Be1 Ge2 Mg1 P4 (I4̄); PET-OMat-S (machine-learned potential); elastic stiffness c44 53.56 GPa; Poisson's ratio (Hill) 0.253; aggregate compressional wave velocity V_P 6.387 km s⁻¹; isotropic aggregate V_S 3.672 km s⁻¹; Debye temperature from elastic wave velocities 446.6 K
2H-GaAs, +1.8% shear strain between [0001] and [1-100]; TPSSh; calculated lowest direct band-gap energy E_dir 1.160 eV; median optical excitation energy 4.408 eV; vs experiment: unstrained GaAs (zincblende, F-43m): band gap = 1.4 eV
Cd1 Pb1 Se6 Sn4 (C2/m); MACE-MPA-0 (machine-learned potential) (remark: without LO-TO splitting); highest-frequency Γ mode without LO–TO splitting 142 1/cm
Cu2 Mo2 Nb3 (R3m); GGA-PBEsol; E_form 0.33 eV per atom